First-principles data

Compound; Symmetry; Theory; Result
CaCoO3; P21/m; r2SCAN+U; "mean Bader charge (Ca) 1.57 e; mean Bader charge (Co) 1.65 e; mean Bader charge (O) -1.07 e"
YRhGa; Pnma, orthorhombic; r2SCAN; "width of hyperbolic range 0.00 eV; mean interband ε2 from 800 to 2500 nm 40"
Rh4Zn2GaSi; P4/mmm, tetragonal; r2SCAN; "unscreened plasma energy of free electrons 4.88 eV; lowest plasmon 19.92 eV; sunlight absorbed by an opaque piece 47 %; daylight through a 10 nm film 25 %; width of hyperbolic range 0.00 eV; mean interband ε2 from 800 to 2500 nm 18"
Rb2LiCoF6; Immm; r2SCAN+U; formation energy -2.78 eV/atom
FeRh5Ga6; Immm; r2SCAN; "log moment slope with log volume 3.41; hydrostatic bulk modulus 192 GPa"
Sr2Au4Al3Ge; P-4m2, tetragonal; r2SCAN; "permittivity at 633 nm (ε1) -16; permittivity at 633 nm (ε2) 15"
Ni5Zn; P-62m, hexagonal; r2SCAN; "mean Bader charge (Ni) -0.06 e; mean Bader charge (Zn) 0.31 e"
SrCaNi4Si2; P-6m2; r2SCAN; bulk modulus 88 GPa
TiVF6; R-3, rhombohedral; HSE06; calculated band gap 1.37 eV
Zn2Pd3O8; C2/m, monoclinic; r2SCAN; "electron mass (at 28° from the normal to the ab plane) 0.66 m_e; electron mass (at 2° from [10−1]) 2.1 m_e; electron mass (along b) 2.3 m_e"
Ag13Al2; P-1, triclinic; r2SCAN; states at the Fermi level 0.26 per eV per atom
LiSr2Pt4Si3; P-4m2, tetragonal; r2SCAN; "width of hyperbolic range 0.00 eV; mean interband ε2 from 800 to 2500 nm 35"
C22H34Al2N2; P-1, triclinic; r2SCAN+SOC; "valence spin splitting 0.00 meV; valence spin splitting coefficient α 0.00 eV Å; conduction spin splitting 0.00 meV; conduction spin splitting coefficient α 0.00 eV Å"
Sr2IBrF2; P4mm, tetragonal; r2SCAN+rVV10; "quadrupole coupling size (Br) 54.2 MHz; highest NQR line (Br) 27.1 MHz; field gradient Vzz (F) 0.55 ×10²¹ V/m²; field gradient's asymmetry (F) 0.17"
C17H14O8; P-1, triclinic; r2SCAN+rVV10; "energy above hull 265 meV/atom; cohesive energy 5.15 eV/atom; density 1.63 g/cm³"
Na2CdRhF8; Cmmm; r2SCAN; net magnetic moment 0.00 μB/atom